First-principles data

r²SCAN run on Li2CoTiO4 (C2/m) (remark: doubtful: it includes the strain energy of another functional's geometry) finished: heat of formation = -2.4 eV/atom
SevenNet-l3i5 (machine-learned potential) run on Mg₃Au (P6₃/mmc) finished: heat of formation = -0.4 eV/atom
MACE-MPA-0 (machine-learned potential) run on HfTiSiGe (Pm) finished: heat of formation = -0.7 eV/atom
GGA-PBEsol run on Sr₂TiSnO₆ (P4/mmm) finished: heat of formation = -2.8 eV/atom
DFT-LDA run on Sn₂GeC₃N₈ (Pm) finished: heat of formation = 0.4 eV/atom
GGA-PBE run on Zn₈S₆SeTe (Cm) (remark: doubtful: it includes the strain energy of another functional's geometry) finished: heat of formation = -0.7 eV/atom
r²SCAN run on MgZn₄Te₅ (R3m) finished: heat of formation = -0.7 eV/atom
PET-MAD-S 1.6 (machine-learned potential) run on CaCdF4 (P4/mmm) finished: heat of formation = -3.4 eV/atom
PBE+D3 run on AlIn₂Ga₉N₁₂ (Cm) (remark: doubtful: it includes the strain energy of another functional's geometry) finished: heat of formation = -0.5 eV/atom
PET-MAD-S 1.6 (machine-learned potential) run on NbMoSe₄ (Pmma) (remark: doubtful: it includes the strain energy of another functional's geometry) finished: heat of formation = -0.8 eV/atom
GGA-PBEsol run on Ta2NbN3 (P-62m) finished: heat of formation = -1.4 eV/atom
GGA-PBE run on Ti2CN (P4/mmm) (remark: doubtful: it includes the strain energy of another functional's geometry) finished: heat of formation = -1.3 eV/atom
GGA-PBEsol run on HfN (P63/mmc) finished: heat of formation = -1.9 eV/atom; vs observed: HfN (NaCl type, Fm-3m): formation enthalpy -369.4 kJ/mol
PBE+rVV10L run on Na₂Mn₃O₇ (P-1) (remark: doubtful: it includes the strain energy of another functional's geometry) finished: heat of formation = -1.8 eV/atom
PBE+D3(BJ) run on BiSbSeTe₂ (C2/m), 2D sheet, 1-layer finished: heat of formation = -0.2 eV/atom
PET-OMAD-S+D3(BJ) (machine-learned potential) run on InGaSe₂ (R3m) finished: heat of formation = -0.4 eV/atom